Formula  System  Functional  Remark  Result
the aqueous cleavage of the Si-O bond of Si(OH)2F-OSiH3 (a cluster model of SiO2) by HF  no further explicit waters, etchant at 1 mol/L, associative path  DLPNO-CCSD(T)/CBS//B3LYP-D4 plus ωB97M-V/SMD solvation  this method missed its lab check; the change with temperature is unreliable  base-10 logarithm of the per-bond Eyring rate in s⁻¹ at 80 °C and an etchant concentration of 1 mol L⁻¹ -3.6
the aqueous cleavage of the Si-N bond of Si(NH2)2(OH)-NH2 (a cluster model of silicon nitride) by water (helped by H3PO4)  3 further explicit waters, etchant at 1 mol/L, associative path  r2SCAN-D4/SMD//B3LYP-D4  this method missed its lab check; the change with temperature is unreliable; ωB97M-V's Si-N barriers are far below those from measured etch rates  base-10 logarithm of the per-bond Eyring rate in s⁻¹ at 80 °C and an etchant concentration of 1 mol L⁻¹ 7.7; base-10 logarithm of the per-bond Eyring rate in s⁻¹ at 160 °C and an etchant concentration of 1 mol L⁻¹ 8.8
aqueous Si-Ge scission with OH⁻ as the etching species (SiH$_{2}$(OH)-Ge(SiH$_{3}$)$_{3}$ cluster for SiGe)  reactants plus 3 explicit H2O, etchant conc. 1 M, direct non-adduct route  LC-ωPBE-D3(BJ)/SMD//B3LYP-D4  this method missed its lab check; the change with temperature is unreliable; ωB97M-V's barriers for Ge and SiGe are far above those from measured etch rates  base-10 logarithm of the per-bond Eyring rate in s⁻¹ at 80 °C and an etchant concentration of 1 mol L⁻¹ 2.9
hydrolytic cleavage in water of the germanium–hydrogen bond of germanium modeled as a GeH(GeH$_{3}$)$_{2}$–H cluster  model with 6 extra explicit waters, reacting directly in pure water without forming an adduct  LC-ωPBE-D3(BJ)/SMD//B3LYP-D4  this method missed its lab check; the change with temperature is unreliable; ωB97M-V's barriers for Ge and SiGe are far above those from measured etch rates  per-bond log10 TST rate (rate in s⁻¹) in water alone at T = 80 °C -16.7; per-bond log10 TST rate (rate in s⁻¹) in water alone at T = 160 °C -12.8
aqueous cleavage of the Si-O bond of Si(C3H7)(OH)2-OSiH3 (a cluster model of a low-k film or a silane's monolayer) by acid hydrolysis with H3O⁺  3 additional explicit water molecules, 1 M etchant, associative mechanism  r2SCAN-D4/SMD//B3LYP-D4  this method missed its lab check; the change with temperature is unreliable; probably too high, as the hydronium must stay beside the bond  base-10 logarithm of the per-bond Eyring rate in s⁻¹ at 80 °C and an etchant concentration of 1 mol L⁻¹ -1.9; base-10 logarithm of the per-bond Eyring rate in s⁻¹ at 160 °C and an etchant concentration of 1 mol L⁻¹ -1.0
the aqueous cleavage of the Zr-O bond of ZrF3-OZr(OH)3 (a cluster model of ZrO2) by F⁻  3 further explicit waters, etchant at 1 mol/L, a path on which the metal first binds the new group  r2SCAN-D4/SMD//B3LYP-D4  this method missed its lab check; the change with temperature is unreliable; the metal has fewer neighbors than in many solids, so may react far more easily than its film; the metal may hold too few waters; ωB97M-V's barriers on metals are below measured ones; forms with a further bridge, which can be much lower, were left out  base-10 logarithm of the per-bond Eyring rate in s⁻¹ at 80 °C and an etchant concentration of 1 mol L⁻¹ 3.2
aqueous Ge-O scission with HF$_{2}$⁻ as the etching species (Ge(OH)$_{2}$F-OGe(OH)$_{3}$ cluster for GeO$_{2}$)  3 additional explicit water molecules, 1 M etchant, associative mechanism  PBE0-D3(BJ)/SMD//B3LYP-D4  this method missed its lab check; the change with temperature is unreliable  base-10 logarithm of the per-bond Eyring rate in s⁻¹ at 80 °C and an etchant concentration of 1 mol L⁻¹ 7.0
aqueous cleavage of the Ge-H bond of GeH(GeH3)2-H (a cluster model of germanium) by water (helped by H3PO4)  reactants plus 3 explicit H2O, etchant conc. 1 M, direct non-adduct route  LC-ωPBE-D3(BJ)/SMD//B3LYP-D4  this method missed its lab check; the change with temperature is unreliable; ωB97M-V's barriers for Ge and SiGe are far above those from measured etch rates  base-10 logarithm of the per-bond Eyring rate in s⁻¹ at 80 °C and an etchant concentration of 1 mol L⁻¹ -12.1; base-10 logarithm of the per-bond Eyring rate in s⁻¹ at 160 °C and an etchant concentration of 1 mol L⁻¹ -9.3
the aqueous cleavage of the Si-N bond of Si(NH2)2F-NH2 (a cluster model of silicon nitride) by OH⁻  3 further explicit waters, etchant at 1 mol/L, associative path  DLPNO-CCSD(T)/CBS//B3LYP-D4 plus ωB97M-V/SMD solvation  this method missed its lab check; the change with temperature is unreliable; ωB97M-V's Si-N barriers are far below those from measured etch rates  base-10 logarithm of the per-bond Eyring rate in s⁻¹ at 80 °C and an etchant concentration of 1 mol L⁻¹ 1.2
aqueous cleavage of the B-N bond of B(OH)2-NHB(NH2)2 (a cluster model of boron nitride) by OH⁻  3 additional explicit water molecules, 1 M etchant, associative mechanism  r2SCAN-D4/SMD//B3LYP-D4  this method missed its lab check; the change with temperature is unreliable  base-10 logarithm of the per-bond Eyring rate in s⁻¹ at 80 °C and an etchant concentration of 1 mol L⁻¹ 2.9
the aqueous cleavage of the Si-N bond of Si(NH2)2-NH in the ring Si(NH2)2NH(SiH2NH)2 (a cluster model of silicon nitride) by F⁻  3 further explicit waters, etchant at 1 mol/L, associative path  ωB97M-V/C-PCM//B3LYP-D4  this method missed its lab check; the change with temperature is unreliable; ωB97M-V's Si-N barriers are far below those from measured etch rates  base-10 logarithm of the per-bond Eyring rate in s⁻¹ at 80 °C and an etchant concentration of 1 mol L⁻¹ -1.4
Si nitride Si-N scission by HF (SiF$_{3}$-NHSiH$_{3}$ cluster, aqueous phase)  3 additional explicit water molecules, 1 M etchant, associative mechanism  DLPNO-CCSD(T)/CBS//B3LYP-D4 plus ωB97M-V/SMD solvation  this method missed its lab check; the change with temperature is unreliable; ωB97M-V's Si-N barriers are far below those from measured etch rates  base-10 logarithm of the per-bond Eyring rate in s⁻¹ at 80 °C and an etchant concentration of 1 mol L⁻¹ 5.3
the aqueous cleavage of the Si-O bond of Si(OSiH3)2(CH3)-OSiH3 (a cluster model of a low-k organosilicate) by OH⁻ with N(CH3)4⁺  3 further explicit waters, etchant at 1 mol/L, its parts already together, associative path  ωB97M-V/C-PCM//B3LYP-D4  this method missed its lab check; the change with temperature is unreliable  lg(k/s⁻¹) per bond from Eyring theory at 80 °C and c(preassociated etchant) = 1 mol/L 3.4
H$_{3}$PO$_{4}$ attack on SiH$_{3}$–OSiH$_{3}$ (molecular model of hydridosilsesquioxane) in water with cleavage of the Si–O bond  reactants plus 3 explicit H2O, etchant conc. 1 M, direct non-adduct route  r2SCAN-D4/SMD//B3LYP-D4  this method missed its lab check; the change with temperature is unreliable; a lower path may exist  base-10 logarithm of the per-bond Eyring rate in s⁻¹ at 80 °C and an etchant concentration of 1 mol L⁻¹ 3.6; base-10 logarithm of the per-bond Eyring rate in s⁻¹ at 160 °C and an etchant concentration of 1 mol L⁻¹ 3.6
Ge–O bond cleavage in GeCl$_{3}$-OGeH$_{3}$ (a cluster model of GeO$_{2}$) by HCl in aqueous solution  3 extra explicit H2O, [preassociated etchant] = 1 M, associative mechanism  LC-ωPBE-D3(BJ)/SMD//B3LYP-D4  this method missed its lab check; the change with temperature is unreliable  lg(k/s⁻¹) per bond from Eyring theory at 80 °C and c(preassociated etchant) = 1 mol/L 3.2
breaking of the silicon-silicon bond in Si(SiH$_{3}$)$_{2}$F-SiH$_{3}$ (a molecular model of silicon) by the HF$_{2}$⁻ ion in water  3 additional explicit water molecules, 1 M etchant, associative mechanism  LC-ωPBE-D3(BJ)/SMD//B3LYP-D4  this method missed its lab check; the change with temperature is unreliable; B3LYP-D4 and ωB97M-V disagree, so the saddle may be misplaced  base-10 logarithm of the per-bond Eyring rate in s⁻¹ at 80 °C and an etchant concentration of 1 mol L⁻¹ -2.9
aqueous cleavage of the Si-Ge bond of Si(OSiH3)2(GeH3)-GeH3 (a cluster model of SiGe under its native oxide) by F⁻  3 additional explicit water molecules, 1 M etchant, associative mechanism  PBE0-D3(BJ)/SMD//B3LYP-D4  this method missed its lab check; the change with temperature is unreliable; rough, as its top isn't a saddle; ωB97M-V's barriers for Ge and SiGe are far above those from measured etch rates  base-10 logarithm of the per-bond Eyring rate in s⁻¹ at 80 °C and an etchant concentration of 1 mol L⁻¹ 3.5
aqueous-phase Si–C scission by OH⁻ in the Si(OH)$_{3}$-CH$_{2}$SiH$_{3}$ cluster model of SiC or SiCO  3 additional explicit water molecules, 1 M etchant, associative mechanism  ωB97M-V/C-PCM//B3LYP-D4  this method missed its lab check; the change with temperature is unreliable  base-10 logarithm of the per-bond Eyring rate in s⁻¹ at 80 °C and an etchant concentration of 1 mol L⁻¹ -0.6
attack by OH⁻(aq) on the SiON model cluster SiF$_{3}$-OSi(NH$_{2}$)$_{3}$ with rupture of the Si–O bond  3 additional explicit water molecules, 1 M etchant, associative mechanism  PBE0-D3(BJ)/SMD//B3LYP-D4  this method missed its lab check; the change with temperature is unreliable  base-10 logarithm of the per-bond Eyring rate in s⁻¹ at 80 °C and an etchant concentration of 1 mol L⁻¹ 3.6
F⁻-induced Si-O bond rupture with NH$_{4}$⁺ present in the Si(OSiH$_{3}$)$_{2}$(OH)-OSiH$_{3}$ cluster model of SiO$_{2}$ in aqueous media  3 extra explicit H2O, [preassociated etchant] = 1 M, associative mechanism  ωB97M-V/C-PCM//B3LYP-D4  this method missed its lab check; the change with temperature is unreliable  lg(k/s⁻¹) per bond from Eyring theory at 80 °C and c(preassociated etchant) = 1 mol/L 0.9
Ge–Si oxidation by HO$_{2}$⁻(aq) in SiGe modeled as the Ge(GeH$_{3}$)(SiH$_{3}$)(OH)-SiH$_{3}$ cluster  3 extra explicit H2O, [etchant] = 1 M, multistep oxidation pathway  PBE0-D3(BJ)/SMD//B3LYP-D4  this method missed its lab check; the change with temperature is unreliable; ωB97M-V's barriers for Ge and SiGe are far above those from measured etch rates  base-10 logarithm of the per-bond Eyring rate in s⁻¹ at 80 °C and an etchant concentration of 1 mol L⁻¹ 5.6
Ga–O scission by HCl(aq) in a cluster model of In, Ga, Zn or Sn oxide such as IGZO or ITO (Ga(OH)$_{2}$(H$_{2}$O)–OZn(OH)(H$_{2}$O)$_{2}$)  3 extra explicit H2O, [preassociated etchant] = 1 M, via initial coordination of the entering group to the metal  LC-ωPBE-D3(BJ)/SMD//B3LYP-D4  this method missed its lab check; the change with temperature is unreliable; the metal has fewer neighbors than in many solids, so may react far more easily than its film; the metal may hold too few waters; ωB97M-V's barriers on metals are below measured ones; forms with a further bridge, which can be much lower, were left out  lg(k/s⁻¹) per bond from Eyring theory at 80 °C and c(preassociated etchant) = 1 mol/L 7.1
HF-assisted hydrolysis of the Si-Br bond of Si(SiH$_{3}$)$_{3}$-Br (cluster model of halogen-etched Si) in water  3 additional explicit water molecules, 1 M etchant, associative mechanism  r2SCAN-D4/SMD//B3LYP-D4  this method missed its lab check; the change with temperature is unreliable; rough, as its top isn't a saddle  base-10 logarithm of the per-bond Eyring rate in s⁻¹ at 80 °C and an etchant concentration of 1 mol L⁻¹ 5.1
Ge–Si oxidation by HO$_{2}$⁻(aq) in SiGe modeled as the GeHF$_{2}$-SiH$_{3}$ cluster  3 extra explicit H2O, [etchant] = 1 M, multistep oxidation pathway  ωB97M-V/C-PCM//B3LYP-D4  this method missed its lab check; the change with temperature is unreliable; ωB97M-V's barriers for Ge and SiGe are far above those from measured etch rates  base-10 logarithm of the per-bond Eyring rate in s⁻¹ at 80 °C and an etchant concentration of 1 mol L⁻¹ 4.3
aqueous oxidation of the Si-H bond of Si(SiH3)(CH3)(OH)-H (a cluster model of silicon with carbon) by peracetic acid  3 extra explicit H2O, [etchant] = 1 M, multistep oxidation pathway  PBE0-D3(BJ)/SMD//B3LYP-D4  this method missed its lab check; the change with temperature is unreliable; a lower path may exist  base-10 logarithm of the per-bond Eyring rate in s⁻¹ at 80 °C and an etchant concentration of 1 mol L⁻¹ -4.0
aqueous cleavage of the Sb-O bond of Sb(OH)2-OSb(OH)2 (a cluster model of the native oxide of a III-V compound of Sb) by HCl  3 extra explicit H2O, [preassociated etchant] = 1 M, associative mechanism  PBE0-D3(BJ)/SMD//B3LYP-D4  this method missed its lab check; the change with temperature is unreliable  lg(k/s⁻¹) per bond from Eyring theory at 80 °C and c(preassociated etchant) = 1 mol/L 9.4
hydrolysis of the Si–N bond in the silicon nitride cluster model Si(OH)$_{3}$-NHSiH$_{3}$ by water in aqueous solution  +3 explicit H2O, pure H2O, associative  r2SCAN-D4/SMD//B3LYP-D4  this method missed its lab check; the change with temperature is unreliable; ωB97M-V's Si-N barriers are far below those from measured etch rates  per-bond log10 TST rate (rate in s⁻¹) in water alone at T = 80 °C 0.5; per-bond log10 TST rate (rate in s⁻¹) in water alone at T = 160 °C 1.1
acid hydrolysis of the Si–O bond in the SiO$_{2}$ cluster model Si(OH)$_{2}$F-OSiH$_{3}$ by aqueous H$_{3}$O⁺  3 additional explicit water molecules, 1 M etchant, associative mechanism  r2SCAN-D4/SMD//B3LYP-D4  this method missed its lab check; the change with temperature is unreliable; probably too high, as the hydronium must stay beside the bond  base-10 logarithm of the per-bond Eyring rate in s⁻¹ at 80 °C and an etchant concentration of 1 mol L⁻¹ -0.3; base-10 logarithm of the per-bond Eyring rate in s⁻¹ at 160 °C and an etchant concentration of 1 mol L⁻¹ 0.1
splitting of the Ge-Ge bond by HF under aqueous conditions in the Ge(GeH$_{3}$)F$_{2}$-GeH$_{3}$ cluster representing germanium  reactants plus 3 explicit H2O, etchant conc. 1 M, direct non-adduct route  ωB97M-V/C-PCM//B3LYP-D4  this method missed its lab check; the change with temperature is unreliable; ωB97M-V's barriers for Ge and SiGe are far above those from measured etch rates  base-10 logarithm of the per-bond Eyring rate in s⁻¹ at 80 °C and an etchant concentration of 1 mol L⁻¹ -13.3
aqueous cleavage of the Si-O bond of SiH-O at a corner of the cage Si4O6, whose other corners bear H (a cluster model of hydrogen silsesquioxane) by HF with H3O⁺  3 extra explicit H2O, [preassociated etchant] = 1 M, associative mechanism  PBE0-D3(BJ)/SMD//B3LYP-D4  this method missed its lab check; the change with temperature is unreliable  lg(k/s⁻¹) per bond from Eyring theory at 80 °C and c(preassociated etchant) = 1 mol/L 4.5
aqueous cleavage of the Si-Si bond of SiF-Si at a corner of a ten-atom cage cut from silicon and capped with H, as on a (111) face (a cluster model of silicon) by HF  3 additional explicit water molecules, 1 M etchant, associative mechanism  PBE0-D3(BJ)/SMD//B3LYP-D4  this method missed its lab check; the change with temperature is unreliable; a lower path may exist  base-10 logarithm of the per-bond Eyring rate in s⁻¹ at 80 °C and an etchant concentration of 1 mol L⁻¹ -4.7
the aqueous oxidation of the Si-H bond of SiH(SiH3)2-H (a cluster model of silicon) by Cl2  3 further explicit waters, etchant at 1 mol/L, one-step oxidation  ωB97M-V/C-PCM//B3LYP-D4  this method missed its lab check; the change with temperature is unreliable  base-10 logarithm of the per-bond Eyring rate in s⁻¹ at 80 °C and an etchant concentration of 1 mol L⁻¹ 2.8